At the r2SCAN+rVV10//rev-vdW-DF2 level, the reaction 1/2 [RuCl2(CO)3]2(g) + SiH4(g) → Ru(s) + SiCl2(g) + 3 CO(g) + 2 H2(g) (remark: this method missed its lab check, putting depositions too far uphill) shows a ΔE$_{rxn}$ (electronic) of 3.57 eV, a reaction free energy ΔG(T = 200 °C, p$_{i}$ = 1 bar for each gas) of 0.20 eV, a reaction free energy ΔG(T = 300 °C, p$_{i}$ = 1 bar for each gas) of -0.43 eV and a reaction free energy ΔG(T = 400 °C, p$_{i}$ = 1 bar for each gas) of -1.06 eV.
According to rev-vdW-DF2, the reaction Rh(C2H4)2Cp(g) + 9 O2(g) → Rh(s) + 9 CO2(g) + 13/2 H2(g) (remark: this method missed its lab check, putting depositions too far uphill) has a ΔE$_{rxn}$ (electronic) of -36.20 eV, a reaction free energy ΔG(T = 200 °C, p$_{i}$ = 1 bar for each gas) of -39.87 eV, a reaction free energy ΔG(T = 300 °C, p$_{i}$ = 1 bar for each gas) of -40.45 eV and a reaction free energy ΔG(T = 400 °C, p$_{i}$ = 1 bar for each gas) of -41.06 eV.
According to RPBE//rev-vdW-DF2, the reaction Mo(N(CH3)2)4(g) + 4 SiH2I2(g) → MoSi2(s) + 2 SiI4(g) + 4 CH3NCH2(g) + 6 H2(g) (remark: this method missed its lab check, putting depositions too far uphill) has a ΔE$_{rxn}$ (electronic) of 1.20 eV, a reaction free energy ΔG(T = 200 °C, p$_{i}$ = 1 bar for each gas) of -3.64 eV, a reaction free energy ΔG(T = 300 °C, p$_{i}$ = 1 bar for each gas) of -4.48 eV and a reaction free energy ΔG(T = 400 °C, p$_{i}$ = 1 bar for each gas) of -5.34 eV.
According to r2SCAN+rVV10//rev-vdW-DF2, the reaction IrH(PF3)4(g) + 5/2 [AlCl3]2(g) + 13 H2(g) → IrAl(s) + 4 AlF3(g) + 15 HCl(g) + 4 PH3(g) (remark: this method missed its lab check, putting depositions too far uphill) has a ΔE$_{rxn}$ (electronic) of 10.63 eV, a reaction free energy ΔG(T = 200 °C, p$_{i}$ = 1 bar for each gas) of 4.77 eV, a reaction free energy ΔG(T = 300 °C, p$_{i}$ = 1 bar for each gas) of 3.57 eV and a reaction free energy ΔG(T = 400 °C, p$_{i}$ = 1 bar for each gas) of 2.41 eV.
At the rev-vdW-DF2 level, the reaction 2 MoOF4(g) + 3 HCHO(g) → Mo(s) + MoO2F2(g) + 3 CO(g) + 6 HF(g) (remark: this method missed its lab check, putting depositions too far uphill) shows a ΔE$_{rxn}$ (electronic) of 3.32 eV, a reaction free energy ΔG(T = 200 °C, p$_{i}$ = 1 bar for each gas) of -0.14 eV, a reaction free energy ΔG(T = 300 °C, p$_{i}$ = 1 bar for each gas) of -0.83 eV and a reaction free energy ΔG(T = 400 °C, p$_{i}$ = 1 bar for each gas) of -1.52 eV.
At the optB88-vdW//rev-vdW-DF2 level, the reaction Ir(EtCp)(cod)(g) + 9/2 CH3CH(CH3)OH(g) → Ir(s) + 9/2 CH3C(CH3)O(g) + 15/2 C2H4(g) (cod: 1,5-cyclooctadiene) (remark: this method missed its lab check, putting depositions too far uphill) shows a ΔE$_{rxn}$ (electronic) of 5.10 eV, a reaction free energy ΔG(T = 200 °C, p$_{i}$ = 1 bar for each gas) of -1.49 eV, a reaction free energy ΔG(T = 300 °C, p$_{i}$ = 1 bar for each gas) of -2.70 eV and a reaction free energy ΔG(T = 400 °C, p$_{i}$ = 1 bar for each gas) of -3.90 eV.
At the r2SCAN+rVV10//rev-vdW-DF2 level, the reaction Co(iPr-amd)2(g) + 2/3 Si3H8(g) → CoSi2(s) + 2 CH3CCH(g) + 4 CH3CN(g) + C2H4(g) + 23/3 H2(g) (iPr-amd: N,N'-diisopropylacetamidinate) (remark: this method missed its lab check, putting depositions too far uphill) shows a ΔE$_{rxn}$ (electronic) of 10.24 eV, a reaction free energy ΔG(T = 200 °C, p$_{i}$ = 1 bar for each gas) of -0.46 eV, a reaction free energy ΔG(T = 300 °C, p$_{i}$ = 1 bar for each gas) of -2.32 eV and a reaction free energy ΔG(T = 400 °C, p$_{i}$ = 1 bar for each gas) of -4.18 eV.
At the rev-vdW-DF2 level, the reaction [RuF5]2(g) + 11/2 SiH4(g) → Ru2Si3(s) + 5/2 SiF4(g) + 11 H2(g) (remark: this method missed its lab check, putting depositions too far uphill) shows a ΔE$_{rxn}$ (electronic) of -23.43 eV, a reaction free energy ΔG(T = 200 °C, p$_{i}$ = 1 bar for each gas) of -27.19 eV, a reaction free energy ΔG(T = 300 °C, p$_{i}$ = 1 bar for each gas) of -27.90 eV and a reaction free energy ΔG(T = 400 °C, p$_{i}$ = 1 bar for each gas) of -28.64 eV.